Simulation summary

- ScBaB2O6 [R-3, No. 148], -1% uniaxial strain along [1-100]: DFT-LDA density of states within about 0.2 eV of the Fermi level 0.492 states/eV per atom
- Sc3Te2S2 [C2/m, No. 12]: r²SCAN density of states within about 0.2 eV of the Fermi level 0.312 states/eV per atom
- Zr5Cu3 [P4/mmm], +0.5% biaxial strain in the (001) plane: GGA-PBEsol density of states within about 0.2 eV of the Fermi level 0.813 states/eV per atom, energy relative to the unstrained cell 0.415 meV/atom, mean in-plane stress, positive in tension 0.586 GPa
- LiPdSr2As2 [P-6m2, No. 187], +1% uniaxial strain along [010]: N12-SX density of states within about 0.2 eV of the Fermi level 0.240 states/eV per atom